- polar orthorhombic ZrO2 (space group 29) with a cation-site Si fraction of 6.25%, (111) film, +1% biaxial strain, Zr30Si2O64 SQS cell, single domain, axis 1 = long axis, axis 3 ∥ P (fluorite reference): LDA (remark: not checked against measurements) piezoelectric coefficient e33 -1.74 C m⁻², piezoelectric coefficient e31 -1.59 C m⁻², piezoelectric coefficient e32 -1.95 C m⁻², piezoelectric coefficient e15 -0.22 C m⁻², piezoelectric coefficient e24 1.02 C m⁻²
- neutral O atom interacting with a neutral Ir atom in vacuum, CM-frame energies, classical scattering off the repulsive wall of the lowest electronic state found: scalar-relativistic ωB97M-V (remark: not checked against measurements) momentum-transfer cross section at 100 eV 2.76 Å², momentum-transfer cross section at 300 eV 1.75 Å², momentum-transfer cross section at 1000 eV 0.942 Å², momentum-transfer cross section at 3000 eV 0.460 Å²
- orthorhombic ReCoB (space group No. 62), geometry optimized at the r²SCAN level, axis convention b < a < c: LAK + Boltzmann transport with a constant mean free path (remark: the same calculation in r2SCAN missed its lab check; a component's sign depends on the scattering that is assumed; so anisotropic that a polycrystal's value can lie far from the mean) ordinary low-field Hall coefficient RH for B ∥ a at 295 K (negative for electrons) -1.40 ×10⁻¹⁰ m³/C, ordinary Hall effect (OHE) coefficient in a weak b-axis magnetic field at 295 K (negative for electrons) -4.99 ×10⁻¹⁰ m³/C, ordinary Hall coefficient R0 in the low-field limit (T = 295 K, H ∥ c, negative for electrons) 1.26 ×10⁻¹⁰ m³/C, direction-averaged ordinary low-field Hall coefficient RH at 295 K (negative for electrons) -1.71 ×10⁻¹⁰ m³/C
- isolated W adatom on Mo(110) under 3% biaxial tensile strain: transition-state theory on PBEsol with r2SCAN+rVV10's prefactor (remark: not checked against measurements) single-path hopping rate in the most favorable direction at 25 °C 0.33 s⁻¹, single-path hopping rate in the most favorable direction at 100 °C 110 s⁻¹, single-path hopping rate in the most favorable direction at 250 °C 90000 s⁻¹, single-path hopping rate in the most favorable direction at 400 °C 3.6e+06 s⁻¹
- sixth transition state in the aqueous cleavage of the Si-N bond of SiF3-NHSiH3 (a cluster model of silicon nitride) by water (helped by H2PO4⁻), 3 further explicit waters, etchant at 1 mol/L, associative path; at this point: Si-O forms: ωB97M-V/SMD//B3LYP-D4 Wiberg index of the scissile Si–N bond to the leaving group 0.46, IAO atomic charge at the Si centre 1.98 e, IAO partial charge of the leaving nitrogen atom -0.95 e, Wiberg bond index of the forming Si–O bond 0.08
- iPrOH adsorbed on Si(100)-(2×1), with one H on each dimer atom, molecular adsorption, coverage 0.85 nm⁻²: ωB97M-V//r2SCAN+rVV10 (remark: not checked against measurements) E_ads (negative for stable adsorption) -0.43 eV
- HfO2 in the polar orthorhombic Pca2_1 structure with Gd replacing 6.25% and Sc replacing 6.25% of the cations, charge-balanced by vacancies on 3.12% of the O sites, 0 GPa, Hf28Gd2Sc2O62 quasirandom supercell, single configuration: HSE06 (remark: not checked against measurements) ε∞ (mean) 4.33
- cubic Al3Sc (scandium trialuminide) (space group No. 221), unsupported 1.02-nm-thick nanosheet with (100) faces, made, 5-atomic-layer slab, Al termination on both surfaces, ordered H overlayer adsorbed on the upper one at a coverage of 6 atoms/nm², 300 K, current ∥ [010]: r2SCAN (remark: not checked against measurements) ballistic conductance per unit width G/W 7.90 G₀/nm, area-normalized ballistic conductance 0.599 ×10¹⁵ S/m², (G_bal/A)/(G_bal/A)_bulk 1.03, relative conductivity σ/σ_bulk (constant-τ approximation, same τ for both) 0.780, ballistic conductance normalised by that of the bare film for the same transport direction 1.12